First-principles data

At the r2SCAN shifted to the HSE06 gap level, FrSr2IO6 (R3, #146) shows a direct absorption edge (α = 1 μm⁻¹) of 4.78 eV, a calculated energy difference ΔE (absorption onset minus band gap) of 0.55 eV, a direct absorption edge (α = 10 μm⁻¹) of 5.55 eV, an optical absorption coefficient for vertical transitions at a wavelength of 589 nm of 0.00 per μm and a theoretical maximum power conversion efficiency of a 0.5 μm thick solar cell from direct absorption of 0.0 %.

At the r2SCAN shifted to the HSE06 gap level, LiSrLaS3 (Pnma, #62) shows a direct absorption edge (α = 1 μm⁻¹) of 3.25 eV, a calculated energy difference ΔE (absorption onset minus band gap) of 0.43 eV, a direct absorption edge (α = 10 μm⁻¹) of 3.73 eV, an optical absorption coefficient for vertical transitions at a wavelength of 589 nm of 0.00 per μm and a theoretical maximum power conversion efficiency of a 0.5 μm thick solar cell from direct absorption of 2.7 %.

According to r2SCAN shifted to the HSE06 gap, TlBe2F5 (C2/c) has a direct absorption edge (α = 1 μm⁻¹) of 6.81 eV, a calculated energy difference ΔE (absorption onset minus band gap) of 0.86 eV, a direct absorption edge (α = 10 μm⁻¹) of 6.87 eV, an optical absorption coefficient for vertical transitions at a wavelength of 589 nm of 0.00 per μm and a theoretical maximum power conversion efficiency of a 0.5 μm thick solar cell from direct absorption of 0.0 %.

At the r2SCAN+rVV10 shifted to the HSE06 gap level, minyulite (KAl2(PO4)2(OH)·4H2O) shows a direct absorption edge (α = 1 μm⁻¹) of 7.76 eV, a calculated energy difference ΔE (absorption onset minus band gap) of 0.84 eV, a direct absorption edge (α = 10 μm⁻¹) of 8.81 eV, an optical absorption coefficient for vertical transitions at a wavelength of 589 nm of 0.00 per μm and a theoretical maximum power conversion efficiency of a 0.5 μm thick solar cell from direct absorption of 0.0 %.

According to r2SCAN shifted to the HSE06 gap, CsLaW2O8 (C2/c, #15) has a direct absorption edge (α = 1 μm⁻¹) of 5.41 eV, a calculated energy difference ΔE (absorption onset minus band gap) of 0.13 eV, a direct absorption edge (α = 10 μm⁻¹) of 5.55 eV, an optical absorption coefficient for vertical transitions at a wavelength of 589 nm of 0.00 per μm and a theoretical maximum power conversion efficiency of a 0.5 μm thick solar cell from direct absorption of 0.0 %.

According to r2SCAN+rVV10 shifted to the HSE06 gap, beta-CuAlCl4 has a direct absorption edge (α = 1 μm⁻¹) of 4.83 eV, a calculated energy difference ΔE (absorption onset minus band gap) of 0.22 eV, a direct absorption edge (α = 10 μm⁻¹) of 6.06 eV, an optical absorption coefficient for vertical transitions at a wavelength of 589 nm of 0.00 per μm and a theoretical maximum power conversion efficiency of a 0.5 μm thick solar cell from direct absorption of 0.0 %.

According to r2SCAN shifted to the HSE06 gap, NaLiPtF6 (P-31c) has a direct absorption edge (α = 1 μm⁻¹) of 4.97 eV, a calculated energy difference ΔE (absorption onset minus band gap) of 0.08 eV, a direct absorption edge (α = 10 μm⁻¹) of 5.12 eV, an optical absorption coefficient for vertical transitions at a wavelength of 589 nm of 0.00 per μm and a theoretical maximum power conversion efficiency of a 0.5 μm thick solar cell from direct absorption of 0.0 %.

At the r2SCAN+U+rVV10 shifted to the HSE06 gap level, Rb3CaMn2Br9 (P-3m1, #164) shows a direct absorption edge (α = 1 μm⁻¹) of 5.02 eV, a calculated energy difference ΔE (absorption onset minus band gap) of 0.16 eV, a direct absorption edge (α = 10 μm⁻¹) of 5.10 eV, an optical absorption coefficient for vertical transitions at a wavelength of 589 nm of 0.00 per μm and a theoretical maximum power conversion efficiency of a 0.5 μm thick solar cell from direct absorption of 0.0 %.

At the r2SCAN shifted to the HSE06 gap level, Rb2ZrMo3O12 (C2/c, #15) shows a direct absorption edge (α = 1 μm⁻¹) of 5.17 eV, a calculated energy difference ΔE (absorption onset minus band gap) of 0.10 eV, a direct absorption edge (α = 10 μm⁻¹) of 5.35 eV, an optical absorption coefficient for vertical transitions at a wavelength of 589 nm of 0.00 per μm and a theoretical maximum power conversion efficiency of a 0.5 μm thick solar cell from direct absorption of 0.0 %.

At the r2SCAN+rVV10 shifted to the HSE06 gap level, K2Ac2NpS6 (C2/m) shows a direct absorption edge (α = 1 μm⁻¹) of 2.90 eV, a calculated energy difference ΔE (absorption onset minus band gap) of 0.10 eV, a direct absorption edge (α = 10 μm⁻¹) of 4.01 eV, an optical absorption coefficient for vertical transitions at a wavelength of 589 nm of 0.00 per μm and a theoretical maximum power conversion efficiency of a 0.5 μm thick solar cell from direct absorption of 4.0 %.

At the r2SCAN+rVV10 shifted to the HSE06 gap level, C12H18Cl4N2 (P-1, #2) shows a direct absorption edge (α = 1 μm⁻¹) of 4.92 eV, a calculated energy difference ΔE (absorption onset minus band gap) of 0.00 eV, a direct absorption edge (α = 10 μm⁻¹) of 6.00 eV, an optical absorption coefficient for vertical transitions at a wavelength of 589 nm of 0.00 per μm and a theoretical maximum power conversion efficiency of a 0.5 μm thick solar cell from direct absorption of 0.0 %.

At the r2SCAN shifted to the HSE06 gap level, Cs2TcF6 (P-3m1, #164) shows a direct absorption edge (α = 1 μm⁻¹) of 4.54 eV, a calculated energy difference ΔE (absorption onset minus band gap) of 0.05 eV, a direct absorption edge (α = 10 μm⁻¹) of 7.47 eV, an optical absorption coefficient for vertical transitions at a wavelength of 589 nm of 0.00 per μm and a theoretical maximum power conversion efficiency of a 0.5 μm thick solar cell from direct absorption of 0.0 %.

At the r2SCAN+rVV10 shifted to the HSE06 gap level, CsAgLaCl5 (C2/c, #15) shows a direct absorption edge (α = 1 μm⁻¹) of 4.99 eV, a calculated energy difference ΔE (absorption onset minus band gap) of 0.11 eV, a direct absorption edge (α = 10 μm⁻¹) of 5.32 eV, an optical absorption coefficient for vertical transitions at a wavelength of 589 nm of 0.00 per μm and a theoretical maximum power conversion efficiency of a 0.5 μm thick solar cell from direct absorption of 0.0 %.

At the r2SCAN+rVV10 shifted to the HSE06 gap level, C10H16O10Zn (P-1, #2) shows a direct absorption edge (α = 1 μm⁻¹) of 4.25 eV, a calculated energy difference ΔE (absorption onset minus band gap) of 0.07 eV, a direct absorption edge (α = 10 μm⁻¹) of 4.40 eV, an optical absorption coefficient for vertical transitions at a wavelength of 589 nm of 0.00 per μm and a theoretical maximum power conversion efficiency of a 0.5 μm thick solar cell from direct absorption of 0.0 %.

According to r2SCAN+rVV10 shifted to the HSE06 gap, C15H24N2O4 (P1) has a direct absorption edge (α = 1 μm⁻¹) of 5.27 eV, a calculated energy difference ΔE (absorption onset minus band gap) of 0.14 eV, a direct absorption edge (α = 10 μm⁻¹) of 5.52 eV, an optical absorption coefficient for vertical transitions at a wavelength of 589 nm of 0.00 per μm and a theoretical maximum power conversion efficiency of a 0.5 μm thick solar cell from direct absorption of 0.0 %.

At the r2SCAN+rVV10 shifted to the HSE06 gap level, C12H12AgNO3S (P21, #4) shows a direct absorption edge (α = 1 μm⁻¹) of 4.29 eV, a calculated energy difference ΔE (absorption onset minus band gap) of 0.41 eV, a direct absorption edge (α = 10 μm⁻¹) of 5.25 eV, an optical absorption coefficient for vertical transitions at a wavelength of 589 nm of 0.00 per μm and a theoretical maximum power conversion efficiency of a 0.5 μm thick solar cell from direct absorption of 0.0 %.